Simulation summary

r2SCAN meta-GGA gives a Pd substitutional on Si in cobalt disilicide (Fm3̄m) (remark: not checked against measurements) a relative formation energy of Pd (most stable site = 0) under extreme Co-rich conditions, at which a native defect forms at no energy cost of 1.16 eV, a relative formation energy of Pd (most stable site = 0) under extreme Si-rich conditions, at which a native defect forms at no energy cost of 2.57 eV and a formation energy above that of the most favorable Pd site, for chemical potentials at the middle of their allowed range of 1.86 eV.